Computed values

r2SCAN meta-GGA run on non-crystalline InGaZnO4, In atom (bonded to 4 O and 1 H; to 5 O without the defect; 2.01 Å from the defect) at an O vacancy holding one H (charge +1; as H on metal; the missing O was bonded to 1 In and 2 Zn; nearest metals Zn at 2.0 Å, In at 2.1 Å, Zn at 2.3 Å, Ga at 2.8 Å and Ga at 3.0 Å) (remark: not checked against measurements; a learned potential made the glass; without the cell's charged background, about 0.2 eV higher per unit of positive charge; with the core hole its sign may differ) finished: initial-state In 1s binding-energy shift (relative to its element's mean in the defect-free film) = 0.60 eV, initial-state In 1s binding-energy shift (relative to the same atom without the defect) = 0.48 eV
r2SCAN meta-GGA run on non-crystalline In2O3, In atom (bonded to 5 O; to 6 O without the defect; 2.41 Å from the defect) at an O vacancy (charge +2; the missing O was bonded to 4 In; nearest metals In at 2.2 Å, In at 2.4 Å, In at 2.4 Å, In at 2.7 Å and In at 4.0 Å) (remark: not checked against measurements; a learned potential made the glass; without the cell's charged background, about 0.2 eV higher per unit of positive charge; with the core hole its sign may differ) finished: initial-state In 1s binding-energy shift (relative to its element's mean in the defect-free film) = 0.19 eV, initial-state In 1s binding-energy shift (relative to the same atom without the defect) = 0.07 eV
r2SCAN meta-GGA run on amorphous In-Ga-Zn-O (In:Ga:Zn = 4:2:3), In atom (bonded to 5 O; 3.73 Å from the defect) at an O vacancy holding one H (charge +1; as H on metal; the missing O was bonded to 1 In, 1 Ga and 2 Zn; nearest metals Zn at 1.8 Å, Zn at 2.1 Å, In at 2.5 Å, Ga at 2.9 Å and Zn at 3.4 Å) (remark: not checked against measurements; a learned potential made the glass; without the cell's charged background, about 0.2 eV higher per unit of positive charge; with the core hole its sign may differ) finished: initial-state In 1s binding-energy shift (relative to its element's mean in the defect-free film) = -0.10 eV, initial-state In 1s binding-energy shift (relative to the same atom without the defect) = -0.05 eV
r2SCAN meta-GGA run on a-InGaO (In:Ga = 2:1), In atom (bonded to 5 O and 1 H; to 6 O without the defect; 2.13 Å from the defect) at an O vacancy holding two H (charge 0; as two H on metals; the missing O was bonded to 4 In; nearest metals In at 2.1 Å, In at 2.2 Å, In at 2.6 Å, In at 2.6 Å and In at 3.5 Å) (remark: not checked against measurements; a learned potential made the glass; with the core hole its sign may differ) finished: initial-state In 1s binding-energy shift (relative to its element's mean in the defect-free film) = 0.46 eV, initial-state In 1s binding-energy shift (relative to the same atom without the defect) = 0.69 eV
r2SCAN meta-GGA run on amorphous In-Ga-Zn-O (In:Ga:Zn = 1:2:1), In atom (bonded to 6 O; to 5 O without the defect; 3.87 Å from the defect) at an O vacancy (charge +2; the missing O was bonded to 2 In and 1 Ga; nearest metals Ga at 2.0 Å, In at 2.0 Å, In at 2.9 Å, In at 3.4 Å and Ga at 3.5 Å) (remark: not checked against measurements; a learned potential made the glass; includes a lasting rearrangement of the glass; without the cell's charged background, about 0.2 eV higher per unit of positive charge; with the core hole its sign may differ) finished: initial-state In 1s binding-energy shift (relative to its element's mean in the defect-free film) = 0.79 eV, initial-state In 1s binding-energy shift (relative to the same atom without the defect) = 0.11 eV
r2SCAN meta-GGA run on amorphous In-Ga-Zn oxide (In:Ga:Zn = 2:2:1), In atom (bonded to 5 O and 1 H; to 6 O without the defect; 1.98 Å from the defect) at interstitial H (charge -1; as H on metal; nearest metals In at 1.9 Å, In at 2.0 Å, Ga at 2.8 Å, Ga at 3.0 Å and In at 3.3 Å) (remark: not checked against measurements; a learned potential made the glass; usually not the lowest form at this charge; without the cell's charged background, about 0.2 eV higher per unit of positive charge; with the core hole its sign may differ) finished: initial-state In 1s binding-energy shift (relative to its element's mean in the defect-free film) = -0.18 eV, initial-state In 1s binding-energy shift (relative to the same atom without the defect) = -0.15 eV
r2SCAN meta-GGA run on a-InGaO (In:Ga = 3:1), In atom (with a share of the trapped electrons; neighbours O at 2.11, 2.12 and 2.13 Å; nearest metal Ga at 2.59 Å; 3.33 Å from the defect) at interstitial H (charge -1; as a hydroxyl; nearest metals Ga at 2.5 Å, In at 2.6 Å, In at 2.9 Å, Ga at 3.0 Å and In at 3.1 Å) (remark: not checked against measurements; a learned potential made the glass; metals trap two of the electrons, and in HSE06 such forms are almost never as stable as charge +1; without the cell's charged background, about 0.2 eV higher per unit of positive charge; with the core hole its sign may differ) finished: initial-state In 1s binding-energy shift (relative to its element's mean in the defect-free film) = 0.14 eV, initial-state In 1s binding-energy shift (relative to the same atom without the defect) = -0.40 eV
r2SCAN meta-GGA run on a-InGaO (In:Ga = 1:5), In atom (bonded to 5 O; 2.83 Å from the defect) at interstitial H (charge -1; as H on metal; nearest metals Ga at 1.7 Å, In at 2.3 Å, Ga at 2.5 Å, In at 2.8 Å and In at 3.1 Å) (remark: not checked against measurements; a learned potential made the glass; usually not the lowest form at this charge; without the cell's charged background, about 0.2 eV higher per unit of positive charge; with the core hole its sign may differ) finished: initial-state In 1s binding-energy shift (relative to its element's mean in the defect-free film) = -0.32 eV, initial-state In 1s binding-energy shift (relative to the same atom without the defect) = -0.05 eV
r2SCAN meta-GGA run on amorphous In-Ga-Zn-O (In:Ga:Zn = 2:1:2), In atom (with a share of the trapped electrons; neighbours O at 2.10, 2.23, 2.36 and 2.37 Å; nearest metal Zn at 2.81 Å; 5.36 Å from the defect) at interstitial H (charge -1; as a hydroxyl; nearest metals Ga at 2.5 Å, Ga at 2.6 Å, Zn at 2.7 Å, Zn at 2.7 Å and Zn at 3.0 Å) (remark: not checked against measurements; a learned potential made the glass; it may ionize in a larger cell; metals trap two of the electrons, and in HSE06 such forms are almost never as stable as charge +1; includes a lasting rearrangement of the glass; without the cell's charged background, about 0.2 eV higher per unit of positive charge; with the core hole its sign may differ) finished: initial-state In 1s binding-energy shift (relative to its element's mean in the defect-free film) = 0.15 eV, initial-state In 1s binding-energy shift (relative to the same atom without the defect) = -0.09 eV
r2SCAN meta-GGA run on amorphous In-Ga-Zn-O (In:Ga:Zn = 2:1:1), In atom (bonded to 5 O; 3.68 Å from the defect) at an O vacancy holding one H (charge -1; as H on metal; the missing O was bonded to 3 In and 1 Ga; nearest metals In at 1.8 Å, In at 2.4 Å, Ga at 2.6 Å, In at 3.5 Å and In at 3.6 Å) (remark: not checked against measurements; a learned potential made the glass; it may ionize in a larger cell; metals trap two of the electrons, and in HSE06 such forms are almost never as stable as charge +1; includes a lasting rearrangement of the glass; without the cell's charged background, about 0.2 eV higher per unit of positive charge; with the core hole its sign may differ) finished: initial-state In 1s binding-energy shift (relative to its element's mean in the defect-free film) = -0.58 eV, initial-state In 1s binding-energy shift (relative to the same atom without the defect) = 0.07 eV
r2SCAN meta-GGA run on amorphous In-Ga-Zn oxide (In:Ga:Zn = 5:1:3), In atom (bonded to 6 O; 3.17 Å from the defect) at interstitial H (charge -1; as a hydroxyl; nearest metals Zn at 2.6 Å, In at 2.6 Å, Zn at 3.0 Å, In at 3.0 Å and In at 3.2 Å) (remark: not checked against measurements; a learned potential made the glass; it may ionize in a larger cell; metals trap two of the electrons, and in HSE06 such forms are almost never as stable as charge +1; includes a lasting rearrangement of the glass; without the cell's charged background, about 0.2 eV higher per unit of positive charge; with the core hole its sign may differ) finished: initial-state In 1s binding-energy shift (relative to its element's mean in the defect-free film) = -0.30 eV, initial-state In 1s binding-energy shift (relative to the same atom without the defect) = -0.56 eV
r2SCAN meta-GGA run on amorphous In-Ga-Zn-O (In:Ga:Zn = 4:1:1), In atom (bonded to 6 O; 3.93 Å from the defect) at interstitial H (charge +1; as a hydroxyl; nearest metals Ga at 2.4 Å, In at 2.7 Å, In at 2.7 Å, Ga at 2.9 Å and Ga at 3.1 Å) (remark: not checked against measurements; a learned potential made the glass; without the cell's charged background, about 0.2 eV higher per unit of positive charge; with the core hole its sign may differ) finished: initial-state In 1s binding-energy shift (relative to its element's mean in the defect-free film) = -0.14 eV, initial-state In 1s binding-energy shift (relative to the same atom without the defect) = 0.05 eV